Simulation summary

| crystal | system | theory | remark | result |
|---|---|---|---|---|
| Pd/o-Hf0.5Zr0.5O2/Pd stack in short circuit ((001)-oriented Pca2_1 film, (111)-oriented metal) | 8 cation layers thick, ordered alloy, fcc Pd strained to match the film, abrupt interfaces, single domain, polarization relative to cubic fluorite | PBEsol with a finer k-mesh on r²SCAN+rVV10 geometries | the same calculation in r2SCAN+rVV10 missed its lab check; the electrode is strained by up to 5.4%; includes any change in the interface's bonding | change in electron barrier height on polarisation reversal (pointing away from the electrode minus towards it) -0.31 eV |
| Ru/o-Hf0.5Zr0.5O2/Ru stack in short circuit ((111)-oriented Pca2_1 film, (0001)-oriented metal) | 6 cation planes thick, ordered alloy, hcp Ru strained to fit the film, abrupt single-domain model, polarization counted from cubic fluorite, with 1/2 H added for each outermost cation at its top interface, at the top electrode | PBEsol on r²SCAN+rVV10 geometries | the same calculation in r2SCAN+rVV10 missed its lab check; includes any change in the interface's bonding | change in electron barrier height on polarisation reversal (pointing away from the electrode minus towards it) -0.05 eV |
| MFM capacitor of tetragonal (P4mm) BaTiO3 (001) with its Co-terminated CoAl(001) top and bottom electrodes shorted | TiO2-terminated film of 17 cation planes, CoAl electrodes (CsCl structure) coherently strained to the film, sharp interfaces, monodomain | PBEsol on r²SCAN+rVV10 geometries | the same calculation in r2SCAN+rVV10 missed its lab check; carriers spilled into the film in r2SCAN+rVV10, so barriers and fields reflect a pinned band edge, not the interface; includes any change in the interface's bonding | change in electron barrier height on polarisation reversal (pointing away from the electrode minus towards it) 0.59 eV |
| Al(111)/wz-GaN(0001)/Al(111) heterostructure under short-circuit conditions | 8 cation planes thick, fcc Al strained to fit the film, single domain | LDA on r²SCAN+rVV10 geometries | the same calculation in r2SCAN+rVV10 missed its lab check; an electrode reconstructed; an interface reacted; sensitive to the k-mesh; includes any change in the interface's bonding | change in electron barrier height on polarisation reversal (pointing away from the electrode minus towards it) -0.13 eV |
| Ag/o-HfO2/Ag stack in short circuit ((001)-oriented Pca2_1 film, (111)-oriented metal) | 8-cation-layer monodomain film, abrupt interfaces, face-centered cubic silver strained to match, cubic fluorite as the polarization reference | PBEsol on r²SCAN+rVV10 geometries | the same calculation in r2SCAN+rVV10 missed its lab check; includes any change in the interface's bonding | change in electron barrier height on polarisation reversal (pointing away from the electrode minus towards it) 0.38 eV |
| short-circuited TaN(111)/Hf0.5Zr0.5O2(001)/TaN(111) capacitor with a polar Pca2_1 film and Ta-terminated electrodes | thickness: 8 cation planes, alloy: ordered, electrodes: TaN (B1) strained to the film, model: abrupt single-domain, P reference: cubic fluorite | LDA on r²SCAN+rVV10 geometries | the same calculation in r2SCAN+rVV10 missed its lab check; an electrode reconstructed; includes any change in the interface's bonding | change in electron barrier height on polarisation reversal (pointing away from the electrode minus towards it) -0.57 eV |
| a shorted capacitor of wurtzite AlN (0001) between Ag(110) electrodes | 8 cation planes thick, fcc Ag strained to fit the film, abrupt single-domain model | RPBE on r²SCAN+rVV10 geometries | the same calculation in r2SCAN+rVV10 missed its lab check; the electrode is strained by up to 7.0%; an electrode reconstructed; includes any change in the interface's bonding | change in electron barrier height on polarisation reversal (pointing away from the electrode minus towards it) 1.30 eV |
| short-circuited NiSi2/o-HfO2/NiSi2 heterostructure (polar Pca2_1 phase, Ni-terminated electrodes, all layers (001)-oriented) | film thickness 8 cation planes, fluorite-structured NiSi2 strained in-plane to match the film, atomically sharp interfaces, single-domain state, P measured from cubic fluorite | PBEsol with a finer k-mesh on r²SCAN+rVV10 geometries | the same calculation in r2SCAN+rVV10 missed its lab check; the electrode is strained by up to 6.7%; includes any change in the interface's bonding | change in electron barrier height on polarisation reversal (pointing away from the electrode minus towards it) -0.10 eV |
| Al(001)/wz-AlN(0001)/Al(001) heterostructure under short-circuit conditions | film thickness 8 cation planes, face-centered cubic aluminum strained in-plane to match the film, atomically sharp interfaces, single-domain state | TASK on r²SCAN+rVV10 geometries | the same calculation in r2SCAN+rVV10 missed its lab check; an electrode reconstructed; includes any change in the interface's bonding | change in electron barrier height on polarisation reversal (pointing away from the electrode minus towards it) -0.10 eV |
| Mo(110)/wz-Al0.67Sc0.33N(0001)/Mo(110) heterostructure under short-circuit conditions | 8 cation planes thick, ordered alloy with zigzag chains of the rarer cation, bcc Mo strained to fit the film, abrupt single-domain model, with 1 N added for each outermost cation at its top interface, at the bottom electrode | PBEsol on r²SCAN+rVV10 geometries | the same calculation in r2SCAN+rVV10 missed its lab check; an electrode reconstructed; includes any change in the interface's bonding | change in electron barrier height on polarisation reversal (pointing away from the electrode minus towards it) -0.16 eV |
| a shorted capacitor of tetragonal (P4mm) PbTiO3 (001) between Co-ended CoAl(001) electrodes | 17 cation planes thick, ending in PbO, CsCl-type CoAl strained to fit the film, abrupt single-domain model | LDA on r²SCAN+rVV10 geometries | the same calculation in r2SCAN+rVV10 missed its lab check; sensitive to spin; carriers spilled into the film in r2SCAN+rVV10, so barriers and fields reflect a pinned band edge, not the interface; includes any change in the interface's bonding | change in electron barrier height on polarisation reversal (pointing away from the electrode minus towards it) 0.72 eV |
| a shorted capacitor of wurtzite Al0.67Sc0.33N (0001) between Ir(111) electrodes | 8 cation planes thick, ordered alloy with zigzag chains of the rarer cation, fcc Ir strained to fit the film, abrupt single-domain model | PBEsol on r²SCAN+rVV10 geometries | the same calculation in r2SCAN+rVV10 missed its lab check; includes any change in the interface's bonding | change in electron barrier height on polarisation reversal (pointing away from the electrode minus towards it) -0.42 eV |
| short-circuited Al(001)/BaTiO3(001)/Al(001) capacitor with a tetragonal P4mm film | 17 cation planes thick, ending in TiO2, fcc Al strained to fit the film, abrupt single-domain model | r²SCAN+rVV10 | this method missed its lab check; carriers spilled into the film in r2SCAN+rVV10, so barriers and fields reflect a pinned band edge, not the interface; includes any change in the interface's bonding | change in electron barrier height on polarisation reversal (pointing away from the electrode minus towards it) -0.01 eV; n-type Schottky barrier shift for P away from the electrode relative to P toward it, rescaled to a thick ferroelectric layer -0.01 eV; λ_eff of the electrode/film interface -0.002 Å |
| short-circuited TiB2(0001)/Hf0.5Zr0.5O2(001)/TiB2(0001) capacitor with a polar Pca2_1 film and Ti-terminated electrodes | tFE = 8 cation layers, ordered alloy, TiB2 (AlB2 type) strained to match the FE, single domain, abrupt electrode/FE interfaces, P = 0 for cubic fluorite | RPBE on r²SCAN+rVV10 geometries | the same calculation in r2SCAN+rVV10 missed its lab check; a band edge is near the Fermi level in r2SCAN+rVV10, so carriers may spill into the film; includes any change in the interface's bonding | change in electron barrier height on polarisation reversal (pointing away from the electrode minus towards it) 0.54 eV |
| short-circuited MoN(0001)/HfO2(001)/MoN(0001) capacitor with a polar Pca2_1 film and Mo-terminated electrodes | single-domain slab with 8 cation planes, MoN in the NiAs structure strained to fit it, atomically abrupt interfaces, polarization measured from the cubic fluorite structure | PBEsol with a finer k-mesh on r²SCAN+rVV10 geometries | the same calculation in r2SCAN+rVV10 missed its lab check; the electrode is strained by up to 5.7%; includes any change in the interface's bonding | change in electron barrier height on polarisation reversal (pointing away from the electrode minus towards it) -0.42 eV |
| (001)-oriented SrRuO3/P4mm-PbTiO3/SrRuO3 heterostructure with SrO-terminated electrodes under short-circuit boundary conditions | 21-cation-layer film, TiO2 termination, SrRuO3 (cubic perovskite) strained to the film lattice, abrupt monodomain model | TASK on r²SCAN+rVV10 geometries | the same calculation in r2SCAN+rVV10 missed its lab check; sensitive to spin; carriers spilled into the film in r2SCAN+rVV10, so barriers and fields reflect a pinned band edge, not the interface; includes any change in the interface's bonding | change in electron barrier height on polarisation reversal (pointing away from the electrode minus towards it) 1.97 eV |